wurtzite GaN with Zn on 8.33% of the cation sites and Ta on 4.17% of the cation sites, stress-free, one quasi-random Ga42Zn4Ta2N48 cell
functional: HSE06
remark: not checked against measurements
electromechanical coupling coefficient k_t²: 1.9 %

wz-Al$_{0.75}$Sc$_{0.25}$N with a cation-site La concentration of 8.33%, (0001) film, +3% biaxial strain, one Al$_{32}$Sc$_{12}$La$_4$N$_{48}$ SQS
functional: r2SCAN+rVV10
remark: this method missed its lab check
electromechanical coupling coefficient k_t²: 26.6 %

wz-Al$_{0.75}$Sc$_{0.25}$N with a cation-site Lu concentration of 8.33%, stress-free, Al$_{32}$Sc$_{12}$Lu$_4$N$_{48}$ SQS supercell, one configuration
functional: LDA
remark: the same calculation in r2SCAN+rVV10 missed its lab check
electromechanical coupling coefficient k_t²: 22.5 %

wurtzite AlN with Mg on 8.33% of the cation sites and Zr on 8.33% of the cation sites, (0001) film at -1% biaxial strain, one quasi-random Al40Mg4Zr4N48 cell
functional: PBEsol
remark: the same calculation in r2SCAN+rVV10 missed its lab check
electromechanical coupling coefficient k_t²: 9.1 %

wurtzite AlN with Zn on 8.33% of the cation sites and Ti on 8.33% of the cation sites, (0001) film at 0% biaxial strain, one quasi-random Al40Zn4Ti4N48 cell
functional: LDA
remark: the same calculation in r2SCAN+rVV10 missed its lab check
electromechanical coupling coefficient k_t²: 9.8 %

Mg-Hf co-doped wurtzite AlN with 12.5% Mg and 12.5% Hf on the cation sites, stress-free, Al$_{36}$Mg$_6$Hf$_6$N$_{48}$ SQS supercell, one configuration
functional: PBEsol
remark: the same calculation in r2SCAN+rVV10 missed its lab check
electromechanical coupling coefficient k_t²: 20.2 %

wz-AlN with a cation-site B concentration of 16.7%, (0001) film, -1% biaxial strain, one Al$_{40}$B$_8$N$_{48}$ SQS
functional: r2SCAN+rVV10
remark: this method missed its lab check; functionals disagree widely
electromechanical coupling coefficient k_t²: 1.5 %

wurtzite AlN with Li on 8.33% of the cation sites and Si on 16.7% of the cation sites, stress-free, one quasi-random Al36Si8Li4N48 cell
functional: LDA
remark: the same calculation in r2SCAN+rVV10 missed its lab check
electromechanical coupling coefficient k_t²: 7.2 %